DFT results

Calculations on ZrS2Br2 (space group C2/m) with HSE06+D3 yield an average volume per atom of 27.2 Å3/atom.

With RPA@r2SCAN, we obtain for CoSbS4 (space group C2/m) a ΔEf of -0.40 eV atom⁻¹.

Calculations on YMg5Pd3Zn3 (space group Imm2) with HSE06 yield a calculated bandgap of 0.00 eV.

Calculations on AlB2N3 (space group Imm2) (at 10 GPa) with LDA yield an average volume per atom of 6.9 Å3/atom.

With TPSS, we obtain for MnSc2S2Se2 (space group P1) a maximum site-projected spin moment of 4.241 μB.

Calculations on HgSc2SeTe3 (space group P1) (at the lattice parameters of HgAl2SeTe3) with r²SCAN (remark: without LO-TO splitting) yield a highest optical phonon frequency at Γ of 293 1/cm.

Calculations on YNi2GeSb (space group I4mm) with rSCAN yield a mean density of states in a window of roughly ±0.2 eV centred on EF of 0.445 states/eV per atom.

Calculations on Na2Ga2O2SSe (space group Pm) (biaxial ε∥ = +1%, (001) plane) with mBJ yield a calculated lowest direct bandgap of 4.427 eV.

With MGGAC, we obtain for UNBr (space group P4/nmm) a magnetic moment per atom of 0.67 Bohr magnetons per atom.

With r2SCAN+SOC, we obtain for Ge4SnSi2C (space group Pm) a calculated bandgap of 0.00 eV.

With r2SCAN+D4, we obtain for Na3SeO4H (space group P-43m) a CBM effective mass of 0.96 m₀.

With r²SCAN, we obtain for NaCuHgSnSe4 (space group I-4) ((110) biaxial strain, ε∥ = +2.4%, ε⊥ = 0) a nearest-neighbor distance averaged over all atoms of 2.565 angstrom, a shortest center-to-vertex distance in the Hg coordination polyhedron of 2.738 angstrom and a longest Hg bond length in the first coordination shell of 2.745 angstrom.